| Formula | Space group | Theory | Calculated E$_{gap}$ [eV] |
|---|---|---|---|
| MoSi$_{62}$As | R3m, rhombohedral | HSE06 | 0.6 |
| potassium tin telluride K$_{2}$SnTe$_{5}$ | I4/mcm, tetragonal | G0W0 with spin-orbit coupling | 1.1 |